Calculated properties

Compound, System, Method, Remark, Result
low-density amorphous structure of InGaZnO₄ at 5.24 grams per cubic centimetre, "O atom (bonded to 1 In and 2 Ga; 3.83 Å from the defect) at interstitial H (charge +1; as a hydroxyl; nearest metals In at 2.6 Å, Zn at 2.6 Å, Ga at 2.7 Å, In at 2.8 Å and Zn at 2.8 Å)", r2SCAN, such values missed their lab check; a learned potential made the glass, nuclear quadrupole coupling constant C_Q of ¹⁷O 4.57 MHz; quadrupolar asymmetry parameter ηQ 0.87
amorphous In-Ga-Zn oxide (In:Ga:Zn = 1:3:2), "O atom (bonded to 1 In, 2 Ga and 1 Zn at 1.89 to 2.39 Å), defect-free, quenched sample 4", r²SCAN with semicore states, such values missed their lab check; a learned potential made the glass, nuclear quadrupole coupling constant C_Q of ¹⁷O -1.84 MHz
amorphous In-Ga-Zn-O (In:Ga:Zn = 3:1:2), "O atom (bonded to 1 In and 2 Ga; to 1 In and 3 Ga without the defect; 2.21 Å from the defect) at an O vacancy holding one H (charge +1; as H on metal; the missing O was bonded to 2 In and 1 Ga; nearest metals In at 2.0 Å, In at 2.4 Å, Ga at 2.4 Å, Ga at 3.2 Å and Zn at 3.5 Å)", LAK on r²SCAN geometries, such values missed their lab check; a learned potential made the glass, nuclear quadrupole coupling constant C_Q of ¹⁷O 3.24 MHz
"indium gallium oxide (amorphous, 1 In per 1 Ga)", "O atom (bonded to 2 In and 1 Ga; 3.25 Å from the defect) at interstitial H (charge -1; as a hydroxyl; nearest metals In at 2.7 Å, In at 2.7 Å, Ga at 2.9 Å, In at 3.0 Å and In at 3.0 Å)", LAK on r²SCAN geometries, "such values missed their lab check; a learned potential made the glass; metals trap two of the electrons, and in HSE06 such forms are almost never as stable as charge +1", nuclear quadrupole coupling constant C_Q of ¹⁷O 4.87 MHz
"indium zinc oxide (amorphous, 1 In per 3 Zn)", "O atom (bonded to 4 Zn; to 1 In and 4 Zn without the defect; 2.71 Å from the defect) at interstitial H (charge -1; as H on metal; nearest metals Zn at 1.7 Å, Zn at 1.8 Å, In at 2.7 Å, Zn at 2.7 Å and Zn at 2.9 Å)", r2SCAN, such values missed their lab check; a learned potential made the glass; usually not the lowest form at this charge, nuclear quadrupole coupling constant C_Q of ¹⁷O 3.74 MHz; quadrupolar asymmetry parameter ηQ 0.58
amorphous In-Ga-Zn-O (In:Ga:Zn = 2:1:1), "O atom (bonded to 1 In, 1 Ga and 1 Zn; to 1 In, 1 Ga and 2 Zn without the defect; 3.05 Å from the defect) at an O vacancy (charge +2; the missing O was bonded to 1 In, 2 Ga and 1 Zn; nearest metals Ga at 2.1 Å, Ga at 2.2 Å, In at 2.7 Å, Ga at 3.0 Å and Zn at 3.1 Å)", LAK on r²SCAN geometries, such values missed their lab check; a learned potential made the glass; includes a lasting rearrangement of the glass, nuclear quadrupole coupling constant C_Q of ¹⁷O 2.03 MHz
amorphous In-Ga-Zn-O (In:Ga:Zn = 1:4:1), "O atom (bonded to 2 In and 1 Ga; to 2 In and 2 Ga without the defect; 2.42 Å from the defect) at an O vacancy (charge 0; the missing O was bonded to 1 In and 2 Ga; nearest metals Ga at 1.3 Å, Ga at 1.6 Å, In at 2.2 Å, In at 3.4 Å and Ga at 3.4 Å)", LAK on r²SCAN geometries, such values missed their lab check; a learned potential made the glass, nuclear quadrupole coupling constant C_Q of ¹⁷O 3.75 MHz
amorphous In-Ga-Zn oxide (In:Ga:Zn = 2:2:1), "O atom (bonded to 1 In and 2 Ga; 2.62 Å from the defect) at interstitial H (charge +1; as a hydroxyl; nearest metals Ga at 2.3 Å, Ga at 2.5 Å, Ga at 2.5 Å, In at 2.6 Å and Zn at 3.0 Å)", r2SCAN, "such values missed their lab check; a learned potential made the glass; the sign means little, as η is near 1", nuclear quadrupole coupling constant C_Q of ¹⁷O -4.64 MHz; quadrupolar asymmetry parameter ηQ 0.93
"indium zinc oxide (amorphous, 1 In per 1 Zn)", "O atom (bonded to 4 Zn; 3.71 Å from the defect) at an O vacancy holding one H (charge -1; as H on metal; the missing O was bonded to 3 In and 1 Zn; nearest metals In at 1.7 Å, In at 2.3 Å, In at 2.5 Å, In at 2.5 Å and Zn at 3.5 Å)", r2SCAN, "such values missed their lab check; a learned potential made the glass; it may ionize in a larger cell; metals trap two of the electrons, and in HSE06 such forms are almost never as stable as charge +1; the sign means little, as η is near 1", nuclear quadrupole coupling constant C_Q of ¹⁷O 2.25 MHz; quadrupolar asymmetry parameter ηQ 0.96
amorphous In-Ga-Zn-O (In:Ga:Zn = 1:1:2), "O atom (neighbours Zn at 1.88 Å (which has 3 O), Zn at 2.09 Å (4 O), In at 2.13 Å (5 O), In at 2.26 Å (6 O); 2.23 Å from the defect) at an O vacancy (charge +2; the missing O was bonded to 1 Ga and 2 Zn; nearest metals Zn at 1.9 Å, Zn at 2.1 Å, Ga at 2.6 Å, Ga at 3.1 Å and Zn at 3.2 Å)", HSE06 on r²SCAN geometries, such values missed their lab check; a learned potential made the glass, nuclear quadrupole coupling constant C_Q of ¹⁷O -2.23 MHz; quadrupolar asymmetry parameter ηQ 0.72
amorphous In-Ga-Zn-O (In:Ga:Zn = 4:1:1), "O atom (bonded to 2 In and 2 Zn at 1.97 to 2.21 Å), quenched structure 4, no defects", r²SCAN with semicore states, such values missed their lab check; a learned potential made the glass, nuclear quadrupole coupling constant C_Q of ¹⁷O 1.98 MHz
"gallium zinc oxide (amorphous, 1 Ga per 2 Zn)", "O atom (bonded to 1 Ga and 3 Zn; 2.93 Å from the defect) at interstitial H (charge -1; as a hydroxyl; nearest metals Zn at 2.4 Å, Ga at 2.5 Å, Zn at 2.5 Å, Zn at 2.5 Å and Ga at 3.0 Å)", HSE06 on r²SCAN geometries, "such values missed their lab check; a learned potential made the glass; metals trap two of the electrons, and in HSE06 such forms are almost never as stable as charge +1", nuclear quadrupole coupling constant C_Q of ¹⁷O 2.27 MHz
"indium gallium oxide (amorphous, 3 In per 1 Ga)", "O atom (bonded to 4 In at 2.12 to 2.28 Å), quenched structure 1, no defects", r²SCAN with semicore states, such values missed their lab check; a learned potential made the glass, nuclear quadrupole coupling constant C_Q of ¹⁷O -2.24 MHz
amorphous Ga2O3, "O atom (bonded to 3 Ga; 2.80 Å from the defect) at an O vacancy holding one H (charge +1; as H on metal; the missing O was bonded to 3 Ga; nearest metals Ga at 1.7 Å, Ga at 1.8 Å, Ga at 2.4 Å, Ga at 3.0 Å and Ga at 3.1 Å)", r2SCAN, such values missed their lab check; a learned potential made the glass; includes a lasting rearrangement of the glass, nuclear quadrupole coupling constant C_Q of ¹⁷O 6.46 MHz; quadrupolar asymmetry parameter ηQ 0.07